Computed values

formula	symmetry	theory	average Bader volume of K [Å^3]	average Bader volume of Cu [Å^3]	average Bader volume of As [Å^3]	average Bader volume of S [Å^3]
monoclinic AsCu4KS4	#4	r²SCAN	21.0	13.9	19.7	24.4